DFT results

r2SCAN+U gives FeNiOF₃ (P2₁, monoclinic) a net spin moment of 0.0 μB per atom.
r2SCAN+rVV10 gives TiNI (P3m1, trigonal) a net spin moment of 0.0 μB per atom.
PBE gives CoTlS₂ (R3̄m, rhombohedral) a net spin moment of 0.0 μB per atom.
PBE predicts that BiO₂ (C2/c, monoclinic) has a net spin moment of 0.0 μB per atom.
r2SCAN gives ZrBaSe₃ (Pnma, orthorhombic) a net spin moment of 0.0 μB per atom.
HSE06 predicts that AcLiTeF₂ (P3̄m1, trigonal) has a net spin moment of 0.0 μB per atom.
PBE predicts that NiCo₇ (P6̄m2, hexagonal) has a net spin moment of 1.5 μB per atom.
r2SCAN predicts that PdSr (Pnma, orthorhombic) has a net spin moment of 0.0 μB per atom.
r2SCAN predicts that Zn₃Co₉Fe₅La₂ (R3m, rhombohedral) has a net spin moment of 1.4 μB per atom.
r2SCAN gives AlNiTi (P6̄2m, hexagonal) a net spin moment of 0.0 μB per atom.
HSE06 gives MgSn(BO3)2 (R-3) a net spin moment of 0.0 μB per atom.
r2SCAN gives LaReOs3As12 (R-3) a net spin moment of 0.1 μB per atom.
PBEsol gives NbKOF₃ (P4mm, tetragonal) a net spin moment of 0.0 μB per atom.
r2SCAN+rVV10 gives CF₂ (Pnma, orthorhombic) a net spin moment of 0.0 μB per atom.
r2SCANh predicts that Sr2LaNbO6 (R3) has a net spin moment of 0.0 μB per atom.
r2SCAN+rVV10 predicts that PbCaP₂Se₆ (P2₁, monoclinic) has a net spin moment of 0.0 μB per atom.
r2SCAN+U predicts that LiMnFeO4 (Pmn21) has a net spin moment of 0.0 μB per atom.
HSE06 predicts that PbCdOCl2 (C2/m) has a net spin moment of 0.0 μB per atom.
r2SCAN gives Pt₂SrSi₂ (I4/mmm, tetragonal) a net spin moment of 0.0 μB per atom.
r2SCAN gives KTaB2O6 (Cm) a net spin moment of 0.0 μB per atom.
r2SCAN gives Pa₂MgBa₃O₉ (Cm, monoclinic) a net spin moment of 0.0 μB per atom.
r2SCAN gives AuCsO (I4/mmm, tetragonal) a net spin moment of 0.0 μB per atom.
r2SCAN predicts that BiTl (Pm3̄m, cubic) has a net spin moment of 0.0 μB per atom.
r2SCAN+rVV10 gives tarbuttite (Zn₂PO₅H) a net spin moment of 0.0 μB per atom.
r2SCAN+rVV10 predicts that K2WCl6 (I4/mmm) has a net spin moment of 0.0 μB per atom.
rev-vdW-DF2 predicts that La2CI2 (R-3m) has a net spin moment of 0.0 μB per atom.
r2SCAN+U predicts that Co₂LiO₄ (Imma, orthorhombic) has a net spin moment of 0.0 μB per atom.
r2SCAN gives Mo₂TiC₃ (P6₃/mmc, hexagonal) a net spin moment of 0.0 μB per atom.
r2SCANh predicts that BiCaO₃ (R3, rhombohedral) has a net spin moment of 0.0 μB per atom.
PBE predicts that Sn₂MgF₆ (Fdd2, orthorhombic) has a net spin moment of 0.0 μB per atom.
PBE predicts that Sr₄NaAs₂Te (I4/mcm, tetragonal) has a net spin moment of 0.1 μB per atom.
r2SCAN+U predicts that BiNiO3 (P-1) has a net spin moment of 0.0 μB per atom.